Simulation summary

| compound | space group | case | functional | result |
|---|---|---|---|---|
| hexagonal InPbSb | P6_3mc | -3% equibiaxial strain in (0001) | DFT-PBEsol | density of electronic states g(E) within roughly 0.2 eV on either side of the Fermi level 0.436 states/eV per atom; strain energy Es 11.16 meV/atom; mean in-plane normal stress in the tension-positive convention -1.950 GPa |
| orthorhombic PtCoNi2Al4 | Amm2 | - | DFT-r2SCAN | density of electronic states g(E) within roughly 0.2 eV on either side of the Fermi level 0.372 states/eV per atom; spin polarization around the Fermi energy -15.14 %; largest on-site spin moment 1.142 Bohr magnetons |
| CaCuBi | P63mc | - | PBEsol+D3 | density of electronic states g(E) within roughly 0.2 eV on either side of the Fermi level 0.071 states/eV per atom |
| gold | - | +1.5% equibiaxial strain in (111) | HSEsol | density of electronic states g(E) within roughly 0.2 eV on either side of the Fermi level 0.232 states/eV per atom; average band velocity magnitude at EF 16.50 10⁵ m/s |
| orthorhombic Nb3C2N | Immm | - | LAK | density of electronic states g(E) within roughly 0.2 eV on either side of the Fermi level 0.357 states/eV per atom |
| monoclinic SnSi7C2 | Cm | -0.8% equibiaxial strain in (001) | GFN1-xTB (tight binding) | density of electronic states g(E) within roughly 0.2 eV on either side of the Fermi level 0.054 states/eV per atom |
| tetragonal SrAu4Sb4 | I4/m | at the lattice parameters of SrAu4Bi4 | DFT-PBEsol | density of electronic states g(E) within roughly 0.2 eV on either side of the Fermi level 0.345 states/eV per atom |
| orthorhombic CrIrTe | Cmcm | - | HSE06+D3(BJ) | density of electronic states g(E) within roughly 0.2 eV on either side of the Fermi level 0.222 states/eV per atom; polycrystalline shear modulus in the Voigt-Reuss-Hill approximation 74.09 GPa; polycrystalline Young's modulus (Hill) 174.6 GPa; isotropic Poisson ratio (VRH) 0.178 |